Simulation summary

| crystal | symmetry | system | functional | remark | result |
|---|---|---|---|---|---|
| α-cristobalite SiO₂(101) with 4.9 Q³ silanols/nm² | - | C atom (in C4H11NSi; bonded to 2 H and N) of the adsorbed product of the step O-SiMe2(NMe2)* + H → O-SiMe2(NMeCH2)* + H2 (earlier: SiMe2(NMe2)2 binds at O-H and loses NMe2 as HNMe2), coverage 0.61 × 10¹⁴ cm⁻² | r2SCAN on r2SCAN+rVV10 geometries | the product may have lower forms | Bader charge of C (ground state) 0.28 e; Bader charge of C (with the core hole, counting its charge) -0.65 e; local spin moment of C (ground state) 0.40 μB; local spin moment of C (with the core hole) 0.30 μB; adsorbate's gain of Bader electrons with the core hole (which overstates the charge transfer) 0.11 |
| clean Mo(110) surface | - | C atom (bonded to O and 2 C, and to 2 Mo of the surface) of intact adsorbed acetylacetone (enol), coverage 0.89 × 10¹⁴ cm⁻² | r2SCAN on r2SCAN+rVV10 geometries | - | Bader charge of C (ground state) 0.16 e; Bader charge of C (with the core hole, counting its charge) -0.69 e; adsorbate's gain of Bader electrons with the core hole (which overstates the charge transfer) 0.78 |
| bare TiN(100) surface | - | C atom (bonded to 2 H and 2 C; one of 2 alike) of intact adsorbed BuOH, coverage 0.86 × 10¹⁴ cm⁻² | r2SCAN on r2SCAN+rVV10 geometries | - | Bader charge of C (ground state) 0.17 e; range of the initial-state C 1s shifts over the like atoms (highest less lowest) 0.25 eV |
| 4H-SiC | P63mc | vacancy of C next to a vacancy of C, 4H polytype, charge -2, on the C site with 4 Si at 1.89 Å | r²SCAN | the vacancy's electrons may be shared out unevenly | Bader charge of C (mean over 2 atoms 4.0 Å from the defect's centre) -2.69 e; Bader charge of C (one atom 4.1 Å from the defect's centre) -2.71 e; Bader charge of C (one atom 4.6 Å from the defect's centre) -2.71 e |
| OH-terminated amorphous HfO₂ (6.7 OH nm⁻²) | - | C atom (in C8H25N4Zr; bonded to 3 H and N; one of 8 alike) of reacted Zr(NMe2)4 (turned into C8H25N4Zr (with H from the slab, on Hf and O)), coverage 0.84 × 10¹⁴ cm⁻² | r2SCAN on r2SCAN+rVV10 geometries | one small patch, and a learned potential made the glass; other products may be lower | Bader charge of C (ground state) 0.41 e; Bader charge of C (with the core hole, counting its charge) -0.74 e; adsorbate's gain of Bader electrons with the core hole (which overstates the charge transfer) 0.12; range of the initial-state C 1s shifts over the like atoms (highest less lowest) 0.57 eV |
| bare AlN(10-10) | - | C atom (in CH3; bonded to 3 H, and to Al of the surface) of reacted SiMe3(NMe2) (split into C4H12NSi (on Al and N) and CH3 (on Al)), coverage 1.08 per nm² | r2SCAN on r2SCAN+rVV10 geometries | other products may be lower | Bader charge of C (ground state) -0.71 e; Bader charge of C (with the core hole, counting its charge) -1.37 e; adsorbate's gain of Bader electrons with the core hole (which overstates the charge transfer) 0.18 |
| p(2×2) asymmetric-dimer reconstruction of clean Si(100) | - | C atom (bonded to H and 2 C, and to Si of the surface; one of 2 alike) of intact adsorbed aniline, coverage 0.85 × 10¹⁴ cm⁻² | r2SCAN on r2SCAN+rVV10 geometries | - | Bader charge of C (ground state) -0.52 e; Bader charge of C (with the core hole, counting its charge) -1.32 e; adsorbate's gain of Bader electrons with the core hole (which overstates the charge transfer) 0.38; range of the initial-state C 1s shifts over the like atoms (highest less lowest) 0.19 eV |
| Ru(0001), with a quarter layer of O in hcp hollows (2×2) | - | C atom (in C2H6NSi; bonded to 3 H and N; one of 2 alike) of reacted SiH3(NMe2) (split into C2H7NSi (on Ru) and 2 × H (on Ru)), coverage 0.99 per nm² | r2SCAN on r2SCAN+rVV10 geometries | other products may be lower; the hole is probably overscreened in this small cell | Bader charge of C (with the core hole, counting its charge) -0.75 e; adsorbate's gain of Bader electrons with the core hole (which overstates the charge transfer) 0.50 |